DFT results

| Compound | Symmetry | Case | Theory | Remark | Result | experiment |
|---|---|---|---|---|---|---|
| rhombohedral Lu2AsBi | R-3m | - | OFR2 | - | density of electronic states g(E) within roughly 0.2 eV on either side of the Fermi level 0.157 states/eV per atom; average Fermi velocity 6.937 10⁵ m/s | - |
| tetragonal Mg2TeH2 | I4/mmm | - | GGA-PBEsol | - | density of electronic states g(E) within roughly 0.2 eV on either side of the Fermi level 0.124 states/eV per atom | - |
| L12-ordered Pt3Co | - | +1.5% biaxial strain in the (001) plane | r2SCAN+rVV10 | doubtful: the run may have ended in a false, metastable or unconverged electronic or spin state | density of electronic states g(E) within roughly 0.2 eV on either side of the Fermi level 1.389 states/eV per atom; average Fermi velocity 3.014 10⁵ m/s; spin polarization near EF -54.91 %; highest spin magnetic moment among all atomic sites 2.261 Bohr magnetons | unstrained Pt3Co (L1_2 ordered, Pm-3m): ordered moment 1.64 μB (for Co, bulk, chemically ordered, polarized neutron scattering) |
| orthorhombic SnAg | Pmma | - | HSE | - | density of electronic states g(E) within roughly 0.2 eV on either side of the Fermi level 0.281 states/eV per atom; average Fermi velocity 11.49 10⁵ m/s | - |
| ScIrSn | F-43m | - | MS2 | - | density of electronic states g(E) within roughly 0.2 eV on either side of the Fermi level 1.071 states/eV per atom; average Fermi velocity 3.491 10⁵ m/s | - |
| monoclinic Ga3BAsSb2P | Pm | - | DFT-LDA | - | density of electronic states g(E) within roughly 0.2 eV on either side of the Fermi level 0.073 states/eV per atom | - |
| tetragonal Zn2MnBa2As2O2 | I4/mmm | - | HSE | - | density of electronic states g(E) within roughly 0.2 eV on either side of the Fermi level 0.032 states/eV per atom; spin polarization near EF 53.12 %; highest spin magnetic moment among all atomic sites 4.309 Bohr magnetons | - |
| tetragonal AuTiZr | I4mm | - | HSE | - | density of electronic states g(E) within roughly 0.2 eV on either side of the Fermi level 0.312 states/eV per atom; average Fermi velocity 5.075 10⁵ m/s | - |
| tetragonal CoMo4P | I422 | on the lattice of Ta4CoP | HISS | - | density of electronic states g(E) within roughly 0.2 eV on either side of the Fermi level 0.691 states/eV per atom | - |
| hexagonal Zn5Au | P-62m | -0.5% biaxial strain in the (0001) plane | r2SCAN+rVV10 | - | density of electronic states g(E) within roughly 0.2 eV on either side of the Fermi level 0.162 states/eV per atom; E_strained − E_unstrained 0.549 meV atom⁻¹; avg. in-plane stress (+ = tension) -1.088 GPa | - |
| orthorhombic Co5IrTi2 | Amm2 | - | rMS-RPBEl | - | density of electronic states g(E) within roughly 0.2 eV on either side of the Fermi level 1.010 states/eV per atom | - |
| tetragonal Zn4Au2Rh | I4/mmm | - | HSE | - | density of electronic states g(E) within roughly 0.2 eV on either side of the Fermi level 0.211 states/eV per atom | - |
| monoclinic TiWN | C2/m | on the lattice of WMoN | DFT-LDA | - | density of electronic states g(E) within roughly 0.2 eV on either side of the Fermi level 0.708 states/eV per atom | - |
| rhombohedral AlGaO2 | R-3m | +1.2% uniaxial strain along [1-100] | r²SCAN | - | density of electronic states g(E) within roughly 0.2 eV on either side of the Fermi level 0.011 states/eV per atom; E_strained − E_unstrained 1.523 meV atom⁻¹; uniaxial stress (+ tensile, − compressive) 3.898 GPa | - |
| orthorhombic In3SbP2As2 | Amm2 | on the lattice of In3GaP2As2 | DFT-LDA | - | density of electronic states g(E) within roughly 0.2 eV on either side of the Fermi level 0.270 states/eV per atom | - |
| hexagonal AlCdNiZr | P-6m2 | - | HSEsol | - | density of electronic states g(E) within roughly 0.2 eV on either side of the Fermi level 0.311 states/eV per atom | - |
| tetragonal AuZr2Hf | P4/mmm | - | BLYP | - | density of electronic states g(E) within roughly 0.2 eV on either side of the Fermi level 0.849 states/eV per atom; average Fermi velocity 2.647 10⁵ m/s | - |
| trigonal MoRbSeO6 | P312 | +3% uniaxial strain along [11-20], other dimensions held | OFR2 | - | density of electronic states g(E) within roughly 0.2 eV on either side of the Fermi level 0.193 states/eV per atom; E_strained − E_unstrained 5.852 meV atom⁻¹; uniaxial stress (+ tensile, − compressive) 4.565 GPa | - |
| TiAgAl5 | P4/mmm | - | DFT-LDA | - | density of electronic states g(E) within roughly 0.2 eV on either side of the Fermi level 0.401 states/eV per atom | - |
| monoclinic PbSnSr2Si | Pm | - | r2SCAN+SOC | - | density of electronic states g(E) within roughly 0.2 eV on either side of the Fermi level 0.340 states/eV per atom | - |
| orthorhombic WHf2N3 | Immm | - | DFT-LDA | - | density of electronic states g(E) within roughly 0.2 eV on either side of the Fermi level 0.339 states/eV per atom | - |
| tetragonal ZnCdMn2O4 | I-42m | on the lattice of Mg2CdZnO4 | TASK | - | density of electronic states g(E) within roughly 0.2 eV on either side of the Fermi level 0.048 states/eV per atom; spin polarization near EF 100 %; highest spin magnetic moment among all atomic sites 4.521 Bohr magnetons | - |
| tetragonal Cu4TeSe5 | I4/m | - | TM | - | density of electronic states g(E) within roughly 0.2 eV on either side of the Fermi level 0.493 states/eV per atom | - |
| monoclinic Al5Ag | C2/m | - | r2SCAN-L | - | density of electronic states g(E) within roughly 0.2 eV on either side of the Fermi level 0.364 states/eV per atom | - |
| tetragonal Ni2Au4Ti2B | I4/mmm | - | DFT-LDA | - | density of electronic states g(E) within roughly 0.2 eV on either side of the Fermi level 1.304 states/eV per atom; spin polarization near EF 9.00 %; highest spin magnetic moment among all atomic sites 0.164 Bohr magnetons | - |
| monoclinic TiNbSiGe3 | C2 | - | SCAN | - | density of electronic states g(E) within roughly 0.2 eV on either side of the Fermi level 0.321 states/eV per atom | - |
| tetragonal Al2Cu2PdPtTi2 | P-4m2 | - | SG4 | - | density of electronic states g(E) within roughly 0.2 eV on either side of the Fermi level 0.458 states/eV per atom | - |
| tetragonal AlZrN2 | I4_1/amd | - | SG4 | - | density of electronic states g(E) within roughly 0.2 eV on either side of the Fermi level 0.229 states/eV per atom | - |
| tetragonal AlTaY | P4/nmm | - | r²SCAN | - | density of electronic states g(E) within roughly 0.2 eV on either side of the Fermi level 0.598 states/eV per atom; direction-averaged Drude plasma frequency 3.391 eV; ħω_p,ab 4.031 eV; c-axis Drude plasma frequency 1.411 eV; ρ0λ averaged over transport directions 20.67 10⁻¹⁶ Ω m²; basal-plane ρλ 15.26 10⁻¹⁶ Ω m² | - |
| orthorhombic V3B4 | Immm | +2% uniaxial strain along [100] | HSE | - | density of electronic states g(E) within roughly 0.2 eV on either side of the Fermi level 0.296 states/eV per atom; E_strained − E_unstrained 6.553 meV atom⁻¹; uniaxial stress (+ tensile, − compressive) 12.71 GPa | - |
| rhombohedral SnSiGe2 | R3m | at 2 GPa | GGA-PBEsol | - | density of electronic states g(E) within roughly 0.2 eV on either side of the Fermi level 0.060 states/eV per atom | - |
| Cd4PbS5 | I4/mmm | - | r²SCAN | - | density of electronic states g(E) within roughly 0.2 eV on either side of the Fermi level 0.053 states/eV per atom | - |